* TiPt9Cu2 (I4/mmm), I4/mmm order with 67% unlike pairs: MACE-MPA-0 (machine-learned potential) energy of formation -0.37 eV/atom
* Na2BrI (Imma): PBEsol+D3 energy of formation -1.79 eV/atom
* YAgSSe (P2₁): DFT-PBEsol energy of formation -1.31 eV/atom
* MgPt₅Pd₂ (I4/mmm): SOGGA11 energy of formation -0.33 eV/atom
* CaCoNiSi₂ (I-4): DFT (LDA) (remark: doubtful: it includes the strain energy of another functional's geometry) energy of formation -0.71 eV/atom
* FeZr₂Ga₂ (P4/mbm): MS-PBEl energy of formation -0.50 eV/atom
* V6SnGe (Pm-3): DFT-r2SCAN energy of formation -0.23 eV/atom
* CBrN (I4mm): RPA@r2SCAN energy of formation 0.47 eV/atom; vs lab value: CBrN (Pmmn): formation enthalpy 33.58 kcal/mol (298 K)
* AgCuInGaSe₄ (I-4): PET-OMat-S (machine-learned potential) energy of formation -0.44 eV/atom
* Sc₃Hf₂N₄ (R-3m): r2SCAN+SOC energy of formation -1.88 eV/atom
* ScGaO₃ (Pmn2₁): MACE-MPA-0+D3(BJ) (machine-learned potential) energy of formation -2.70 eV/atom
* RhIn2 (I4/mcm): DFT-HSE06 energy of formation -0.51 eV/atom
* Nb₂WTiO₈ (Cmmm): r2SCAN+D3(BJ) energy of formation -2.70 eV/atom
* MgRh₆Cu (C2/m): DFT-r2SCAN (remark: doubtful: it includes the strain energy of another functional's geometry) energy of formation -0.10 eV/atom
* Mo2WNi3AlGe2 (Pm): DFT-r2SCAN energy of formation -0.09 eV/atom
* La₄SiSbTe₂ (Imma): mBEEF (remark: doubtful: it includes the strain energy of another functional's geometry) energy of formation -1.41 eV/atom
* MgCdCu3Al (P63mc): PET-OMAD-S (machine-learned potential) energy of formation -0.19 eV/atom
* Zr₄Ta₄TeSe₃ (I4mm): BEEF-vdW energy of formation -0.70 eV/atom
* NbRu2Al3 (P4/mmm): PET-OMat-S (machine-learned potential) energy of formation -0.54 eV/atom
* TiPt₃S₈ (P-3m1): r2SCAN+D3(BJ) energy of formation -0.77 eV/atom
* Mn5Ni (Amm2): WC (remark: doubtful: it includes the strain energy of another functional's geometry) energy of formation -0.02 eV/atom
* CrRh₆Ag (P4/mmm): DFT-PBEsol energy of formation 0.04 eV/atom
* NiAu3InBi (P3m1): PET-OMat-S (machine-learned potential) energy of formation 0.04 eV/atom
* BaScPd2Sb2 (P-3m1): MACE-MPA-0 (machine-learned potential) energy of formation -0.97 eV/atom
* Bi4Sb2S9 (Cm): rev-vdW-DF2 energy of formation -0.43 eV/atom
* La4RuAg3 (Pmm2): DFT-PBEsol energy of formation -0.22 eV/atom
* In₂Ga₃Al₃N₈ (P3m1): PBEsol+D3 (remark: doubtful: it includes the strain energy of another functional's geometry) energy of formation -0.91 eV/atom
* SrFeSb₂O₆ (R3): DFT-HSE06 (remark: doubtful: the run may have ended in a false, metastable or unconverged electronic or spin state) energy of formation -1.65 eV/atom
* TaNi6Ge (P4/mmm): LAK (remark: doubtful: it includes the strain energy of another functional's geometry) energy of formation -0.17 eV/atom
* PbZrSi₂O₇ (C2): MS2 (remark: doubtful: it includes the strain energy of another functional's geometry) energy of formation -2.80 eV/atom
* MoInO₄ (Cmmm): DFT-HSE06 (remark: doubtful: it includes the strain energy of another functional's geometry) energy of formation -1.81 eV/atom
* TiVCo4 (F-43m): RPA@PBEsol (remark: doubtful: it includes the strain energy of another functional's geometry) energy of formation -0.05 eV/atom